Computed values

Formula  System  Functional  Remark  Energy of substitutional Zn relative to the lowest-energy Zn configuration there [eV]  Relative stability of the Zn_Rh–V_Rh pair (energy above the most stable Zn state there) [eV]  Energy of the Zn interstitial/interstitialcy relative to the lowest-energy Zn configuration there [eV]
Zn diffusion along the coincidence interface of Rh(111) with O-terminated α-quartz SiO2(0001)  matched at 13:4 surface cells, rotated by 13.9°, SiO2 strained by -1.5% and -1.5%  RPBE  the same calculation in r2SCAN missed its lab check; an idealized interface  0.00  0.28  0.59